Q: What does r²SCAN give for tetragonal Fe5Sb4 (1 1 0) (I4/m) (19.6 Å slab) (remark: doubtful: it includes the strain energy of another functional's geometry)?
A: The surface energy per unit area is 0.32 J/m².

Q: What does PET-OMAD-S (machine-learned potential) give for the (010) surface of BaCu2Te2 (Pnma) (8.8 Å film)?
A: The surface energy per unit area is 0.45 J/m².

Q: What does MACE-MPA-0 (machine-learned potential) give for 1T-Li2NiO2 (0001) (4.9 Å slab)?
A: The surface energy per unit area is 0.53 J/m².

Q: What does vdW-DF-cx give for tetragonal MoRh2Al (1 1 0) (P4/mmm) (7.9 Å slab) (remark: doubtful: it includes the strain energy of another functional's geometry)?
A: The surface energy per unit area is 2.87 J/m².

Q: What does AM05 give for the (100) surface of LaPd5Ag2 (I4/mmm) (4.2 Å film) (remark: doubtful: it includes the strain energy of another functional's geometry)?
A: The surface energy per unit area is 1.39 J/m².

Task: estimate the r²SCAN result for the (100) surface of BaLaBi (I4/mmm) (7.4 Å film).
Answer: surface energy per unit area 0.62 J/m²

Task: estimate the vdW-DF2 result for the (001) surface of LuBiO4 (P2/c) (5.4 Å film) (remark: doubtful: it includes the strain energy of another functional's geometry).
Answer: surface energy per unit area 0.91 J/m²

Task: estimate the HSE06 result for the (010) surface of Ca2Rh2Sb (C2/c) (11.3 Å film) (remark: doubtful: it includes the strain energy of another functional's geometry).
Answer: surface energy per unit area 1.14 J/m²

Task: estimate the PET-OMat-S (machine-learned potential) result for tetragonal Ca2BiAs (1 1 0) (P4/mmm) (12.5 Å slab).
Answer: surface energy per unit area 0.41 J/m²

Q: What does PBEsol give for ilmenite-type ZnSnO3 (11-20) (R-3) (8.0 Å slab)?
A: The surface energy per unit area is 1.19 J/m².

Q: What does PET-OMat-S (machine-learned potential) give for the (110) surface of V4WIr5 (P4/mmm) (3.9 Å film)?
A: The surface energy per unit area is 2.93 J/m².

Task: estimate the r²SCAN result for rhombohedral Ti2RhC (11-20) (R-3m) (8.9 Å slab).
Answer: surface energy per unit area 2.45 J/m²